cubic TaNb3Co12 (space group Im-3m) by GGA-PBEsol => formation energy -0.2 eV per atom